DFT results

## monoclinic Ho5Co4Si14 [P21/c]
r2SCAN results
net moment of the non-4f electrons: 1.38 μB per formula unit
non-4f contribution to the magnetisation: 0.044 T
degree of spin polarisation at the Fermi energy in per cent (4f moments omitted): 19

## monoclinic Rb2Pr2PaSe6 [C2/m]
r2SCAN+rVV10 results
net moment of the non-4f electrons: 1 μB per formula unit
non-4f contribution to the magnetisation: 0.030 T